{"formula": "Cu1 Ge1 O1 P1", "sg": "R3m", "xc": "DFT-HSE06", "lowest zone-centre optic mode frequency (negative when imaginary) [cm-1]": 24.94}
{"formula": "epsilon-FeSi-type NiSi", "xc": "PET-MAD-S 1.6 (machine-learned potential)", "lowest zone-centre optic mode frequency (negative when imaginary) [cm-1]": 112.7}
{"formula": "Au1 La1 Pd2", "sg": "R-3m", "xc": "DFT-PBEsol", "lowest zone-centre optic mode frequency (negative when imaginary) [cm-1]": 45.73, "ab-plane electron-phonon resistivity at 300 K [μΩ·cm]": 15.44, "phonon contribution to the c-axis resistivity at 300 K [μΩ·cm]": 44.93, "λ_e-ph": 0.385, "300 K electron mean free path [nm]": 7.376}
{"formula": "In2Ga2STe3", "sg": "P3m1", "case": "+1.5% biaxial strain in the (0001) plane", "xc": "r2SCAN+D3(BJ)", "lowest zone-centre optic mode frequency (negative when imaginary) [cm-1]": 17.32}
{"formula": "Pd2 Pt1 Si2", "sg": "P4/mbm", "xc": "DFT-PBEsol", "lowest zone-centre optic mode frequency (negative when imaginary) [cm-1]": 64.31}
{"formula": "Li1 S1 Tl1", "sg": "P3m1", "case": "+3.38% [0001]/[1-100] shear strain", "xc": "r2SCAN+D4", "lowest zone-centre optic mode frequency (negative when imaginary) [cm-1]": 101.2, "mean electronic dielectric constant ε_∞": 6.225, "directionally averaged long-wavelength refractive index": 2.495}
{"formula": "Cd2 S1 Te2 Zn1", "sg": "C222", "xc": "DFT (LDA)", "lowest zone-centre optic mode frequency (negative when imaginary) [cm-1]": 19.19}
{"formula": "P1 Ti1 V1", "sg": "Pmmn", "xc": "DFT-PBEsol", "lowest zone-centre optic mode frequency (negative when imaginary) [cm-1]": 166.3, "λ_e-ph": 0.502, "300 K electron mean free path [nm]": 3.538}